Computed values

compound	system	functional	remark	saddle-point energy relative to the neutral dangling bond and HF at infinite separation [eV]
near-interface Si dangling bond with three O neighbours in SiO$_{2}$/Si(001) (model 4)	3.3 Å into the amorphous SiO2 from interface 1, total charge 0, reaction: Si• + HF → Si-F + H	RPBE	one path at one site in one model; the released atom ends up bonded, not free; not checked against measurements	0.83